compound & symmetry & case & functional & result \\
\hline
orthorhombic ordered Mg$_{0.75}$Cd$_{0.25}$O & Pmn2$_1$ & - & r2SCAN & largest longitudinal e 1.52 C/m²; largest longitudinal d 20.2 pC/N; largest shear d 24.7 pC/N; size of hydrostatic d 2.1 pC/N; largest longitudinal g 185 mV m/N; largest thickness coupling k2 17.9 % \\
ZnGaON & Pca21 & at 300 K & r2SCAN & frequency below which heat is carried (50%) 67 cm-1; frequency below which heat is carried (90%) 175 cm-1 \\
cubic K2LiAlF6 & Fm-3m & - & r2SCAN & mean phonon frequency (K) 155 cm-1; mean phonon frequency (Li) 287 cm-1; mean phonon frequency (Al) 459 cm-1; mean phonon frequency (F) 300 cm-1 \\
Na2UO4 & Pbam & - & r2SCAN & hole Frohlich coupling 5.43; hole polaron binding 344 meV; mean longitudinal polar phonon 58 meV \\